Simulation summary

We ran r2SCAN on grain-boundary F in bcc Ta, S3 (112)[1-10] symmetric tilt boundary (energetically preferred interstitial position, 0.80 nm² of boundary area per solute atom) (remark: this method missed its lab check) and found that its segregation energy from an interstitial site in bulk Ta (negative if bound) is -0.27 eV.